Ta3N (P6322), (10-13) surface / r²SCAN / electron work function: 4.05 eV
Ga3ZnPr (I4mm), (100) slab / r²SCAN / electron work function: 4.00 eV
NiNbSi (Pnma), (001) slab, treated as non-magnetic / r²SCAN / electron work function: 4.12 eV
Ga2CoY (Cmmm), (131) slab / r²SCAN+rVV10 / electron work function: 4.09 eV
Pt2Sc5Sb (I4/mcm), (114) slab / r²SCAN / electron work function: 3.47 eV
GaCu5Pd2 (P4/mmm), (112) slab / r²SCAN / electron work function: 4.79 eV
NbCoSn (F-43m), (110) surface, no spin / r²SCAN / electron work function: 4.41 eV
Au2Y5 (C2/c), (201) slab / r²SCAN / electron work function: 3.22 eV
LiV2N3 (Cmcm), (001) surface / r²SCAN / electron work function: 3.92 eV
LiSc2O3 (Cmmm), (010) surface / r²SCAN / electron work function: 1.27 eV
RhCaAs2 (Cmcm), (150) slab / r²SCAN+rVV10 / electron work function: 4.21 eV
NaIrIn5 (P4/mmm), (001) surface / r²SCAN / electron work function: 3.31 eV
Pd4PrSb2 (P42/mnm), (101) slab / r²SCAN / electron work function: 3.54 eV
Pt6UEr (P4/mmm), (112) slab / r²SCAN+rVV10 / electron work function: 4.56 eV
V5Ge3 (I4/mcm), (100) slab / r²SCAN / electron work function: 3.54 eV
PdNb2Te6 (C2/m), (20-1) slab / r²SCAN+rVV10 / electron work function: 4.84 eV
Bi2Ag2Sr (P4/nmm), (112) slab / GGA-PBEsol / electron work function: 4.00 eV
SnGaNi (F-43m), (100) slab, treated as non-magnetic / r²SCAN / electron work function: 4.34 eV
AuCaP (P63/mmc), (10-11) slab / GGA-PBEsol / electron work function: 2.87 eV
Nb4Ta4Ti (I4/mmm), (301) slab / r²SCAN / electron work function: 4.65 eV
Ca2Na5 (R-3m), (10-17) slab / GGA-PBEsol / electron work function: 2.91 eV
Hf3Al2 (P42/mnm), (103) surface / r²SCAN / electron work function: 3.83 eV
Zr4N (P2/m), (20-1) slab / r²SCAN / electron work function: 3.71 eV
Ir2Fe (Immm), (013) slab / r²SCAN / electron work function: 5.31 eV
Pd8Co3 (C2/m), (010) slab / r²SCAN / electron work function: 4.87 eV
ZrOsSi (Pnma), (100) surface / r²SCAN / electron work function: 3.06 eV
Co4Mn3Si (R-3m), (01-18) slab / r²SCAN / electron work function: 4.58 eV
Ti3CrTe6 (C2/m), (31-1) slab / r²SCAN / electron work function: 5.01 eV
MoHf4N4 (I4/m), (310) slab / r²SCAN / electron work function: 2.73 eV
Zr4SiC3 (P63/mmc), (10-12) surface / r²SCAN / electron work function: 3.40 eV
TaRuSr2O6 (C2/m), (111) slab / r²SCAN / electron work function: 4.23 eV
ScHf4N5 (R-3m), (10-17) surface / r²SCAN / electron work function: 2.63 eV